Computed values

| formula | symmetry | system | theory | result |
|---|---|---|---|---|
| InAlGa2O6 | No. 146 | - | MACE-MPA-0 (machine-learned potential) | GH 82.63 GPa; modulus of elasticity (Hill average) 215.9 GPa; elastic tensor component C11 332.0 GPa; elastic tensor component C12 152.4 GPa; elastic tensor component C13 108.4 GPa; elastic tensor component C33 285.4 GPa |
| Ag3In(11-20) slab | No. 187 | film 7.7 angstroms in thickness | revPBE | surface formation energy 0.55 J m⁻² |
| CuAl4 | Immm | neutral Al vacancy (next to 8 Al and 4 Cu), 35-atom cell, Al-rich | PET-OMAD-S (machine-learned potential) | formation energy 0.49 eV |
| SrSbP | P4/nmm | - | r²SCAN | mean atomic volume 29.2 Å³ per atom |